Compound, Space group, System, Theory, Remark, Result
β-Si₃N₄, -, "B_Si-v_N, charge +1, spin 1/2, on the N site with 3 Si at a mean 1.73 Å, about Cs symmetry, nucleus: N with 3 Si at 1.70 to 1.76 Å, 1.7 Å from the atom with the most spin", DD-PBE0 on HSE06 geometries, this charge is never the stable one, a_iso(¹⁴N) 12.6 MHz; ¹⁴N anisotropic hyperfine constant b (A∥ = a + 2b) 1.81 MHz; ¹⁴N NQCC -2.28 MHz; spin-up minus spin-down electron count in the atom's Voronoi cell 0.035 electrons
wurtzite AlN, P6₃mc, "N_Al, charge -2, spin 1, about Cs symmetry, nucleus: N with 3 Al at 1.79 to 1.80 Å, 2.76 Å from the atom with the most spin, mean of 2 alike", DD-PBE0 on HSE06 geometries, -, a_iso(¹⁴N) 5.92 MHz; ¹⁴N anisotropic hyperfine constant b (A∥ = a + 2b) 1.49 MHz; ¹⁴N NQCC -0.45 MHz; spin-up minus spin-down electron count in the atom's Voronoi cell 0.053 electrons
α-Al₂O₃, -, "C_O-N_O, charge +1, spin 1, about C1 symmetry, nucleus: N with 1 C at 1.37 Å and 3 Al at 1.90 to 2.05 Å, part of the defect, 1.37 Å from the atom with the most spin", r2SCAN on HSE06 geometries, the ground state is unsure; in a test radical the isotropic part was over 25% off the all-electron value, a_iso(¹⁴N) 8.57 MHz; ¹⁴N anisotropic hyperfine constant b (A∥ = a + 2b) 5.61 MHz
Si₂N₂O, Cmc2₁, "B_Si, charge 0, spin 1/2, about C1 symmetry, nucleus: N with 1 B at 1.70 Å and 2 Si at 1.79 to 1.81 Å, with the most spin", HSE06 hybrid DFT, -, a_iso(¹⁴N) 29.9 MHz; ¹⁴N anisotropic hyperfine constant b (A∥ = a + 2b) 37.9 MHz; ¹⁴N NQCC 3.94 MHz; asymmetry parameter η 0.04; spin-up minus spin-down electron count in the atom's Voronoi cell 0.796 electrons; integrated s spin density inside the atomic PAW sphere 0.021 electrons